Computed values

Compound & Space group & System & Theory & Remark & Result \\
\hline
HfO2 & P42/nmc & Li on Hf's site & DD-RSH-CAM & - & Li–O nearest-neighbour bond length for charge +2 2.01 Å; off-centre displacement of the Li atom at charge +2 0.44 Å; Li–O nearest-neighbour bond length for charge +1 1.98 Å; off-centre displacement of the Li atom at charge +1 0.50 Å; Li–O nearest-neighbour bond length for charge -1 1.97 Å; off-centre displacement of the Li atom at charge -1 0.35 Å \\
α-quartz SiO2 & P3221 & C on O's site next to interstitial Cu, charge +2, spin 1/2, about C1 symmetry, nucleus: O with 2 Si at 1.60 to 1.61 Å, 2.67 Å from the atom with the most spin & r2SCAN on HSE06 geometries & may be spin-contaminated & electric quadrupole interaction constant eQV_zz/h of O-17 -4.62 MHz; spin-up minus spin-down electron count in the atom's Voronoi cell 0.034 electrons \\
reaction Rh(CH2CHCH2)(CO)2* → Rh(CO)2* + CH2CHCH2* on Si-terminated MnP-type RhSi(011) (axes b < a < c) precovered with 7.6 CH3 per nm² & - & simulation cell of 1.58 nm² in the surface plane & optB88-vdW//rev-vdW-DF2 & the same calculation in rev-vdW-DF2 missed its lab check on clean surfaces' barriers; the saddle has no imaginary mode on a rigid slab; the layer rearranges into a higher form than its reference, and a lower one may exist; the search may have missed a lower arrangement of the layer & saddle-point energy with respect to the gaseous reactant -0.29 eV; transition-state energy relative to that on the clean surface, both referenced to the gas phase 2.39 eV \\
beta-Ga2O3 & C2/m & In on Ga's site next to interstitial O, charge -1, spin 1/2, on the Ga site with 6 O at a mean 2.00 Å, about C1 symmetry, nucleus: Ga with 6 O at 1.85 to 2.10 Å, 3.36 Å from the atom with the most spin & r2SCAN on HSE06 geometries & this charge is never the stable one; the isotropic part lacks core polarization; in a test radical the isotropic part was over 25% off the all-electron value & isotropic hf interaction constant a of ⁶⁹Ga -31.5 MHz; axial hyperfine coupling constant b of ⁶⁹Ga (with A∥ = a + 2b) 0.52 MHz \\
polar orthorhombic (Pca21) Hf0.5Zr0.5O2 with Al on 3.12% of the cation sites and H on 1.56% of the anion sites & - & stress-free, one quasi-random Zr16Hf15AlO63H cell, uniform polarization reversal with the polar and spacer layers swapping roles & HSE06 on r2SCAN+rVV10 geometries & not checked against measurements; may be too low, as this method's own top may lie elsewhere; another path to the same state is lower & ferroelectric switching barrier 56.6 meV per formula unit \\
wurtzite GaN & - & pair made of a manganese substitutional on gallium and a hydrogen interstitial, μ$_{tot}$(q = +1) = 4 μB, μ$_{tot}$(q = 0) = 5 μB & HSE06 hybrid DFT & such energies were too low in their lab check & vertical luminescence energy for conduction-band electron capture, initial defect charge +1 1.35 eV; vertical optical ionization energy, electron to the conduction band, initial charge state 0 2.80 eV; vertical photoluminescence energy for hole capture at charge 0 0.41 eV; vertical photoionisation energy for hole release from charge state +1 1.86 eV \\
Ta$_2$C & No. 164 & O trapped at a vacancy of C, O coordinated by 6 Ta & r2SCAN meta-GGA & - & O Bader charge -1.41 e; oxygen atomic volume V from Bader partitioning 9.4 Å3 \\
β-Si3N4 & P63/m & C on Si's site next to Hf on Si's site, charge -3, spin 1/2, about C1 symmetry, nucleus: N with 1 C at 1.42 Å and 2 Si at 1.70 to 1.72 Å, 1.42 Å from the atom with the most spin & HSE06 hybrid DFT & - & isotropic ¹⁴N hfcc 4.78 MHz; ¹⁴N anisotropic hyperfine constant b (A∥ = a + 2b) 2.29 MHz; ¹⁴N nuclear quadrupole coupling constant -2.80 MHz; η$_Q$ 0.55; spin-up minus spin-down electron count in the atom's Voronoi cell 0.049 electrons; s-projected spin magnetization within the atom's PAW sphere 0.002 electrons \\
SiCl4 adsorbed on Si-terminated C54-TiSi2(111) precovered with 3.3 (Cp) per nm² & - & simulation cell of 1.82 nm² in the surface plane & optB88-vdW//rev-vdW-DF2 & the same calculation in rev-vdW-DF2 missed its lab check on clean surfaces & E$_{ads}$ (negative if bound) -0.54 eV \\
BaTiO$_3$ in the perovskite structure with 4 Na and 4 Nb substituting for Ba and Ti, respectively, per 8 f.u. & - & one quasi-random supercell, σ = 0, SG Cc, pseudocubic setting a ≤ b ≤ c, one domain, 0 K, clamped (constant strain) & r2SCAN+rVV10 with PBEsol's Born charges and ε∞ & this method missed its lab check; a very soft mode makes the permittivity uncertain along one axis; the cell is polar, so this may be a frozen ferroelectric's response; its force constants are noisier than usual & average total (electronic + ionic) dielectric constant 85.8; a-axis static dielectric constant 133; static κ along the b axis 62.0; static dielectric constant along c 62.0 \\
ScAl & No. 221 & antimony substitutional on aluminum, Δμ$_i$ ≤ 0 and vacancy E$_f$ ≥ 0 as the only bounds on the rich limits, no limits from other compounds & RPBE on r2SCAN geometries & not checked against measurements & defect formation energy of dissolved Sb, Sc-rich chemical potentials, bulk Sb reference -0.55 eV; defect formation energy of dissolved Sb, Al-rich chemical potentials, bulk Sb reference 0.31 eV \\
Cl loss from SiH$_3$Cl* to give SiH$_3$* and Cl* on the Si-terminated (10$\bar{1}$2) facet of NbSi$_2$ already carrying 16.3 F adatoms per nm² & - & simulation cell of 1.53 nm² in the surface plane & optB88-vdW//rev-vdW-DF2 & the same calculation in rev-vdW-DF2 missed its lab check on clean surfaces' barriers; the layer has a lower arrangement that the search missed; the barrier may be too high, as the path starts above the reactants' lowest state; the saddle has no imaginary mode on a rigid slab; the surface itself rearranges; the layer rearranges into a higher form than its reference, and a lower one may exist; may include a further rebuilding of the surface & saddle-point energy with respect to the gaseous reactant 3.18 eV \\
gaseous Rh(C5Me5)(C2H4) & - & name: (ethylene)(pentamethylcyclopentadienyl)rhodium & G0W0@ωB97X-D3(BJ)//ωB97X-D3(BJ) & not checked against measurements & negative of the energy of occupied level 1 relative to vacuum, counted from the highest, degenerate levels grouped 6.3 eV; negative of the energy of occupied level 2 relative to vacuum, counted from the highest, degenerate levels grouped 7.4 eV; negative of the energy of occupied level 3 relative to vacuum, counted from the highest, degenerate levels grouped 7.8 eV; negative of the energy of occupied level 4 relative to vacuum, counted from the highest, degenerate levels grouped 8.1 eV; negative of the energy of occupied level 5 relative to vacuum, counted from the highest, degenerate levels grouped 8.6 eV; negative of the energy of occupied level 6 relative to vacuum, counted from the highest, degenerate levels grouped 9.4 eV \\
Sb$_2$Te$_3$ & - & recoiling Te atom, Bi2Te3-type, 6 Sb nearest neighbours, 140 atoms, 0 K, lattice fixed at r2SCAN+rVV10, PKA launched about 3° off [0001], 48° away from a bonded neighbour, passing 2.4 Å from the Sb atom lying 2.1 Å ahead, one run with an 10.9 eV PKA & r2SCAN meta-GGA & not checked against measurements & highest potential energy of any trajectory frame, referenced to the ideal crystal 9.28 eV \\
Ga vacancy near the Al$_2$O$_3$/Ga-terminated GaAs(001) interface & - & 0.1 Å into the GaAs from interface 1, the upper cation-terminated (001) face of GaAs against Al2O3, at a site bonded to 2 As + 3 O, Fermi level at the VBM of GaAs, against α-Ga & HISS & one site in one model; includes a wider rearrangement of the stack; the defect moves or rebonds away from this site; not converged with the cell's size; a hybrid's energy for a metal is a doubtful reference; not checked against measurements & formation energy of the +1 charge state 2.76 eV \\
WOCl$_4$(ads) → WCl$_4$(ads) + O(ads) on WSi$_2$(112) (tetragonal, Si termination, W precoverage 18.5 nm⁻²) & - & simulation cell of 1.24 nm² in the surface plane & r2SCAN+rVV10//rev-vdW-DF2 & the same calculation in rev-vdW-DF2 missed its lab check on clean surfaces' barriers; the barrier may be far too high, as the path may not begin at the reactant's lowest pose; the saddle has no imaginary mode on a rigid slab; the layer is metastable; the clean surface was searched harder than the layer; the clean surface's value is doubtful; further bonds break past the saddle & transition-state energy relative to that on the clean surface, both referenced to the gas phase -5.80 eV \\
SiH3N(CH3)2 adsorbed on Ru/Si-terminated CsCl-type RuSi(110) precovered with 6.2 CO per nm² & - & 0.97 nm² cell & rev-vdW-DF2 & the surface itself rearranges; an adsorbed state may be short-lived & smallest bond length between N of the adsorbate and Si of the surface 2.03 Å; smallest bond length between Si of the adsorbate and Ru of the surface 2.38 Å; shortest bond from adsorbate Si to surface Si 2.66 Å; smallest bond length between H of the adsorbate and Ru of the surface 1.69 Å; adsorbate C–N bond length 1.49 Å; adsorbate N–Si bond length 1.86 Å \\
Si$_2$H$_6$(a) → SiH$_3$SiH$_2$(a) + H(a) on the Ru(10$\bar{1}$5) surface with a preadsorbed silicon density of 5.9 atoms/nm² & - & simulation cell of 1.35 nm² in the surface plane & optB88-vdW//rev-vdW-DF2 & the same calculation in rev-vdW-DF2 missed its lab check on clean surfaces' barriers; an adsorbate has partly split & reverse activation energy relative to the separately adsorbed products 0.97 eV \\
NH$_3$-assisted hydrolysis of the Si-O bond in Si(OH)$_3$-OB(OH)$_2$ (a borosilicate glass cluster model) in aqueous solution & - & associative pathway, 3 additional explicit waters, etchant concentration 1 mol/L & ωB97M-V/C-PCM//B3LYP-D4 & this method missed its lab check & free energy of the pre-reaction complex with respect to the isolated reactants at 25 °C 11.4 kJ mol⁻¹; activation free energy ΔG‡ from the isolated reactants to TS1 at 25 °C (H transfer with formation of the Si-O bond) 47.7 kJ mol⁻¹; ΔG(INT) vs. separated reactants (adduct, 25 °C) 32.5 kJ mol⁻¹; Gibbs free energy of TS2 (Si–O bond cleavage) relative to the separated reactants at 25 °C 55.7 kJ mol⁻¹; product-complex free energy at 25 °C, referenced to the free reactants 19.4 kJ mol⁻¹ \\
fluorinated monoclinic ZrO$_2$($\bar{1}$11) surface at a F coverage of 18.0 nm⁻² & - & reaction Zr(THF)* + 4 F* → Zr vacancy + ZrF4(THF)(g) at a top Zr atom (originally bonded to 6 F; already out on the surface, 6.4 Å from its lattice site), rebuilt surface, 1.33 nm² simulation cell & HSE06-D3(BJ)//r2SCAN+rVV10 & not checked against measurements; includes a rearrangement of the surface; the surface has many rebuilt forms, and lower ones may exist; the surface is metastable, as it has a lower form & desorption energy of the volatile etch product 3.11 eV \\
bare Mo(110) surface & - & I atom (bonded to Ti, and to 2 Mo of the surface; one of 2 alike) of intact adsorbed TiI4, adsorption density 0.89 nm⁻² & RPBE ΔSCF on r2SCAN+rVV10 geometries & not checked against measurements; partly dissociated, with a bond stretched by over 18%; at best metastable, as a reacted form is lower & core-level I 3d5/2 binding-energy shift (relative to I bonded to Ti in gaseous titanium tetraiodide, after adding the adsorbate-free surface's work function) -1.38 eV \\
amorphous In-Zn-O with In:Zn = 1:1 & - & In atom (bonded to 5 O at 2.04 to 2.32 Å), no defects, quench #5 & LAK on r2SCAN geometries & such values missed their lab check, which had only other elements; a learned potential made the glass & ¹¹⁵In nuclear quadrupole coupling constant (C_Q) -270 MHz \\
bilayer of WSiGeN4 (N-Si-N-W-N-Ge-N from the bottom) sliding from AbBcBbA BcCaCcB to AbBcBbA CaAbAaC stacking & - & stacking notation starts at the bottom, capitals mark anions & r2SCAN+rVV10 & not checked against measurements & sliding barrier (out of AbBcBbA BcCaCcB stacking) 12.60 meV per unit cell; peak interlayer shear stress (out of AbBcBbA CaAbAaC stacking) 667 MPa \\
periclase (MgO) & - & iron substitutional on magnesium, μ$_{tot}$(q = +1) = 5 μB, μ$_{tot}$(q = 0) = 4 μB & HISS & the carrier changes its orbital on the way; from an extrapolated curve; such barriers missed their lab check, and real ones can be far lower & classical electron-capture energy barrier from the crossing of the configuration-coordinate curves, initial charge +1 2.01 eV \\
clean aluminum (111) surface & - & ordered monolayer of the alkyne C12H5F17 (R-C≡CH → RCC* + ½ H2, R = 1H,1H,2H,2H-perfluorodecyl) & r2SCAN+rVV10 on rev-vdW-DF2 geometries & not checked against measurements; a thicker slab binds a little more weakly; a small difference, which magnifies errors & differential reaction energy per molecule from 2.42 to 2.90 molecules/nm² (negative = favorable) -0.9 eV; differential reaction energy per molecule from 2.90 to 3.63 molecules/nm² (negative = favorable) -1.0 eV \\
glassy ZrF$_4$ & - & reaction Zr(OCH3)* + 3 F* → Zr vacancy + ZrF3(OCH3)(g) at a top Zr atom (originally bonded to 6 F), lateral cell area of 1.39 nm² & ωB97M-V//r2SCAN+rVV10 & not checked against measurements; one site of one small amorphous model & desorption energy of the volatile etch product 3.31 eV \\
clean platinum (111) surface & - & ordered monolayer of the thiol C6H5F9S (R-SH → RS* + ½ H2, R = 1H,1H,2H,2H-perfluorohexyl), coverage 2.5 molecules nm⁻², 1 per surface cell & rev-vdW-DF2 & - & total number of gauche linkages in the tails 0 per cell; ⟨N$_{bonds}$⟩ (molecule–surface) 2 per molecule; average distance from the adsorbate's S to the surface Pt atoms it is bonded to 2.31 Å \\
wurtzite ZnO:Ce with 4.17% cation-site substitution and 4.17% of cation sites vacant for charge compensation & - & zero stress, one Zn$_{44}$Ce$_2$O$_{48}$ special quasirandom structure (SQS) & r2SCAN meta-GGA & not checked against measurements & static dielectric constant in the c-plane, strain-clamped 10.46; static dielectric constant along c at fixed strain 11.19 \\
amorphous Ga-Zn-O with Ga:Zn = 5:1 & - & O atom (bonded to 3 Ga; 3.89 Å from the defect) at interstitial H (charge -1; as a hydroxyl; nearest metals Zn at 2.5 Å, Ga at 2.5 Å, Ga at 2.5 Å, Ga at 2.6 Å and Ga at 2.8 Å) & r2SCAN meta-GGA & such values missed their lab check; a learned potential made the glass; metals trap two of the electrons; includes a lasting rearrangement of the glass & ¹⁷O quadrupole coupling C_Q (eQV_zz/h) 5.93 MHz; asymmetry parameter η of the electric field gradient tensor 0.31 \\
amorphous In-Ga-Zn oxide (In:Ga:Zn = 3:1:2) & - & Zn atom (bonded to 5 O; 3.06 Å from the defect) at an O vacancy holding two H (charge 0; as two H on metals; the missing O was bonded to 2 In, 1 Ga and 1 Zn; nearest metals In at 2.0 Å, In at 2.2 Å, Ga at 2.3 Å, Zn at 2.8 Å and Ga at 3.3 Å) & r2SCAN meta-GGA & not checked against measurements; a learned potential made the glass; includes a lasting rearrangement of the glass; with the core hole its sign may differ & initial-state Zn 1s core-level binding energy shift relative to the Zn average in the defect-free film -0.13 eV; initial-state Zn 1s core-level binding energy shift relative to the same atom in the defect-free structure 0.39 eV \\
HCO* → CH* + O* on Si/Ti-terminated Ti$_5$Si$_3$(0001) & - & - & harmonic transition-state theory on RPBE//rev-vdW-DF2 & the program warned about an electronic state & log10 k$_f$(200 °C) in s⁻¹ 9.1; log10 k$_f$(300 °C) in s⁻¹ 9.9; log10 k$_f$(400 °C) in s⁻¹ 10.4 \\
amorphous InGaZnO$_4$ with a low mass density of 4.75 g cm⁻³ & - & O atom (of a hydroxyl; neighbours Ga at 1.94 Å (which has 4 O), Zn at 2.19 Å (4 O), Zn at 2.21 Å (4 O); H at 0.989 Å; 0.99 Å from the defect) at interstitial H (charge +1; as a hydroxyl; nearest metals Ga at 2.4 Å, Ga at 2.6 Å, Zn at 2.7 Å, Zn at 2.9 Å and In at 3.2 Å), 1 eV broadening, energies calibrated against the measured ZnO peak & r2SCAN with a full core hole & not checked against measurements; a learned potential made the glass & O K-edge XANES peak height (absolute cross section, peak 1 of 3) 1.13 Mb; oxygen K-edge photoabsorption cross section at peak 2 of 3 1.47 Mb; oxygen K-edge X-ray absorption cross section at peak 3 of 3 1.22 Mb \\